Computed values

hexagonal Sr2Mg3Al [P6_3/mmc]
functional: DFT-r2SCAN
heat of formation: -0.1 eV/atom

triclinic Zn2FeV3O11 [P-1]
functional: DFT-HSE06
theoretical minimum direct energy gap: 3.66 eV
crystallographic density D_x: 4.13 g/cm3
energy above the lowest-energy combination of other phases: 16 meV per atom

monoclinic Be7Cd8SnGe16P32 [C2], spin-restricted
functional: r2SCANh
V/N: 20 Å³/atom

CrCoP [Pnma]
functional: DFT-r2SCAN
rigidity modulus: 46 GPa
Young's modulus: 119 GPa

PrAgSb2 [P4/nmm]
functional: r2SCAN+rVV10
remark: 4f moments left out
net spin moment: 0.0 μ_B/atom

Ag2GeSe2S [Cmc21], interstitial Pd
functional: r2SCAN+rVV10, against HSE06's band edges
donor level below the CBM: 0.82 eV
deepest defect transition level, from the nearer of the VBM and CBM: 0.25 eV

rhombohedral Cu2MgSn3S8 [R-3m], spin-restricted
functional: r2SCAN+rVV10
heat of formation: -0.7 eV/atom

trigonal SrZn7O8 [P3m1]
functional: DFT-r2SCAN
crystallographic density D_x: 5.49 g/cm3
energy above the lowest-energy combination of other phases: 65 meV per atom
cohesive energy E_c: 3.92 eV/atom

Sr3Ga2N4 [C2/c]
functional: DFT-r2SCAN
bulk modulus B: 98 GPa

trigonal NiZr2Te4 [P-3m1]
functional: r2SCAN+rVV10
crystallographic density D_x: 7.03 g/cm3
energy above the lowest-energy combination of other phases: 138 meV per atom
cohesive energy E_c: 4.62 eV/atom
N(E_F): 0.25 per eV per atom

rhombohedral CaHf4N5 [R-3m], (10-17) facet
functional: DFT-r2SCAN
workfunction: 2.3 eV

tetragonal Zr3SnO8 [I-42m]
functional: G0W0 from r2SCAN (with r2SCAN's spin-orbit coupling added)
theoretical direct bandgap E_g,dir (G0W0 with SOC): 5.90 eV
theoretical difference between the direct and fundamental band gaps (G0W0+SOC): 0.12 eV